Computed values

[r2SCAN] ZrRhPtAu in Pmmm: E_f = -0.84 eV atom⁻¹
[r2SCAN] Ni3Pt4Ga2 in C2/m: E_f = -0.37 eV atom⁻¹
[r2SCAN] Bi2O2S in I4/mmm: E_f = -1.04 eV atom⁻¹
[r²SCAN+rVV10] orthorhombic CuPuNa2Sb2 in Pmc21, No. 26: E_f = -0.57 eV atom⁻¹
[r2SCAN] tetragonal In2Rh in P4/mmm, No. 123: E_f = -0.42 eV atom⁻¹
[r²SCAN+rVV10] monoclinic Na3HBrCl in P21/m, No. 11: E_f = -1.32 eV atom⁻¹
[r2SCAN] cubic Rh3Mg3Si8 in F-43m, No. 216: E_f = -0.44 eV atom⁻¹
[r2SCAN] trigonal IrRh2Sc3 in P-3m1, No. 164: E_f = -1.10 eV atom⁻¹
[r2SCAN] tetragonal Rh6NiCr in P4/mmm, No. 123: E_f = -0.07 eV atom⁻¹
[r²SCAN+U] triclinic IrCoLaRaO6 in P1, No. 1: E_f = -2.17 eV atom⁻¹
[r2SCAN] orthorhombic GaIrSr3 in Pmmn, No. 59: E_f = -0.30 eV atom⁻¹
[r2SCAN] orthorhombic Ru3Dy2Ge5 in Ibam, No. 72: E_f = -0.69 eV atom⁻¹
[r2SCAN] TlAg2MnS4 in I-42m: E_f = -0.33 eV atom⁻¹
[r²SCAN+rVV10] monoclinic Bi4Mg2Ba3 in C2/m, No. 12: E_f = -0.87 eV atom⁻¹
[r2SCAN] orthorhombic GaAgLa4O in Cmcm, No. 63: E_f = -1.12 eV atom⁻¹
[r²SCAN+rVV10] orthorhombic Tl2TaRb5As4 in Pnma, No. 62: E_f = -0.58 eV atom⁻¹